Q: What does r²SCAN+rVV10 give for LiZr3In4 (P4/mmm)?
A: The G-modulus is 51 GPa and the Young's modulus E is 127 GPa.

Task: estimate the r2SCAN result for ZrSrF6 (Cmme).
Answer: crystal density 4.41 g/cm3, decomposition energy (negative if stable) -9 meV per atom and cohesive energy 5.76 eV per atom

Task: estimate the Meep, on r²SCAN+U with the gap of HSE06 result for TiNiPr2O6 (P2_1/c).
Answer: wire-grid polarization extinction ratio (PER) at 193 nm 30.0 dB and TM transmittance of the wire grid at 193 nm 27 %

Task: estimate the r2SCAN result for Fe2YB2 (I4/mmm) (remark: the magnetic order is undecided).
Answer: maximum local magnetic moment 1.69 Bohr magnetons, μ0M 0.57 T, magnitude of the spin polarization at the Fermi level 8 % and energy of the lowest non-ferromagnetic order relative to the ferromagnetic state 0.0 meV per magnetic atom

Task: estimate the r2SCAN result for the (021) face of In2Zn5S8 (P2).
Answer: specific surface energy 0.57 J m-2

Q: What does r2SCAN give for the (01-12) face of 9R Li?
A: The specific surface energy is 0.53 J m-2.

Q: What does r2SCAN give for the (11-20) face of Rh4MgTm3 (R-3m)?
A: The specific surface energy is 1.61 J m-2.

Q: What does r²SCAN+rVV10 give for the (131) face of Sn2NiSr (Cmcm) (spin-unpolarized)?
A: The WF is 3.84 eV.

Task: estimate the r2SCAN result for BiHg2Ca (I4/mmm).
Answer: bulk elastic modulus 43 GPa

Task: estimate the r2SCAN result for U2Ge3Si3 (Pmmm).
Answer: crystal density 9.18 g/cm3, decomposition energy (negative if stable) 38 meV per atom, cohesive energy 4.85 eV per atom and DOS at the Fermi level 0.60 per eV per atom

Task: estimate the r²SCAN+rVV10, with independent particles result for CuAsSe (Pnma).
Answer: thin-film extinction coefficient (k) at λ = 248 nm 1.28 and film RI at 248 nm 2.24

Task: estimate the the Boltzmann equation for a metal (on r²SCAN's electron-phonon coupling, with PBEsol's spin-orbit correction) result for Zr2HfSi2 (P4/mbm).
Answer: r2SCAN electron mean free path at room temperature, including any spin-orbit correction 4.5 nm, phonon-limited electrical resistivity at room temperature (r2SCAN, including any spin-orbit correction) 38.42 μΩ-cm, line resistivity at 8 nm linewidth and 300 K (square cross-section, r2SCAN with any spin-orbit coupling correction) 45.1 μΩ-cm, τ_Drude(300 K) 11.6 fs, resistivity anisotropy ρ_max/ρ_min (r2SCAN, with any spin-orbit correction) 1.35 and electrical resistivity due to phonon scattering at room temperature in the direction of highest conductivity (r²SCAN plus any spin-orbit coupling correction) 31.81 μΩ-cm

Q: What does HSE06 give for ZnCu2SiTeSe3 (Cm) (remark: with a line 91% as strong at 408 cm⁻¹)?
A: The frequency ω of the mode with the highest IR intensity at the HSE06 level is 377 cm⁻¹.

Q: What does r²SCAN, harmonic give for Y3HfN4 (Cmmm)?
A: The highest r2SCAN phonon frequency is 600 cm⁻¹, the lowest phonon frequency at cell-doubling wave vectors from r2SCAN (negative values denote imaginary modes) is 83 cm⁻¹ and the ratio of the upper to the lower edge of the first phononic band gap (r2SCAN, 1 if gapless) is 1.075.

Task: estimate the HSE06 result for Al2CaO4 (P2_1/m).
Answer: calculated electronic band gap 6.89 eV

Task: estimate the G0W0@r²SCAN result for HfGeO4 (I4_1/amd).
Answer: hole complexity factor (G0W0) 3.2, minimum directional hole effective mass (G₀W₀) 2.03 m₀, mh* (G0W0, heaviest direction) 4.83 m₀, assured hole complexity factor (G0W0) 1.7 and assured DOS mass md* for holes from G₀W₀ 4.39 m₀

Task: estimate the r2SCAN result for the (112) face of RhTiAs (Pnma).
Answer: specific surface energy 1.61 J m-2

Task: estimate the r2SCAN result for GaInCu2Te4 (I-4).
Answer: r2SCAN electron-phonon coupling constant λ at a doping of 0.1 holes per atom 0.19, ω_log (r2SCAN, 0.1 holes/atom) 8.8 meV, superconducting Tc from an anisotropic r2SCAN calculation at a hole concentration of 0.1 per atom 0.0 K and superconducting critical temperature Tc at a hole concentration of 0.1 per atom in r2SCAN 0.0 K

Task: estimate the r²SCAN, from the optical spectrum result for SnCu2La2 (P4/mbm).
Answer: intraband plasma energy ħω_p 3.21 eV

Q: What does r2SCAN give for Zr2CS MAX phase?
A: The crystal density is 6.06 g/cm3, the decomposition energy (negative if stable) is -55 meV per atom, the cohesive energy is 7.03 eV per atom and the DOS at the Fermi level is 0.17 per eV per atom.
As measured, it has a density of 6.2 g/cm³ (theoretical density from lattice parameters).

Q: What does Boltzmann equation in r²SCAN give for chalcopyrite CdGeP2 (I-42d)?
A: The fraction of the phonon thermal conductivity carried by interband tunneling at room temperature (r2SCAN BTE) is 1.00 %, the ratio of maximum to minimum directional lattice thermal conductivity at room temperature from the Boltzmann transport equation with the r2SCAN functional is 1.00, the κ_lat along the lowest-conductivity axis (T = 300 K, BTE, r²SCAN) is 14.09 W m⁻¹ K⁻¹, the average phonon broadening relative to mode frequency at room temperature from the BTE with the r2SCAN functional is 0.70 % and the mean κ_lat at room temperature obtained by solving the phonon Boltzmann equation with r2SCAN force constants is 14.10 W m⁻¹ K⁻¹.
In the lab, it shows a thermal conductivity of 11 W/(m K) (chalcopyrite, 300 K).

Task: estimate the r2SCAN result for Mo3Ti2 (I4/mmm) (spin-orbit: if heavy).
Answer: logarithmic moment ω_log of the Eliashberg spectral function at the r2SCAN level, after any spin-orbit correction 16.9 meV, r2SCAN London penetration depth λL in the clean limit, including any SOC correction 46 nm, r2SCAN superconducting coherence length in the clean limit, including any spin-orbit correction 18 nm, r2SCAN Fermi-surface spread of the superconducting gap Δk, including any spin-orbit correction 38 % and λep⟨(ħω)²⟩ in r²SCAN, including any correction for spin–orbit coupling 452 meV²

Task: estimate the r2SCAN result for Cs4HfO4 (P21/c).
Answer: formation energy -2.23 eV per atom

Q: What does r²SCAN's bands fitted to HSE06's (with spin-orbit coupling) give for Ba3RhC3N3 (P6_3/m)?
A: The HSE06+SOC band gap of the bands used is 0.97 eV.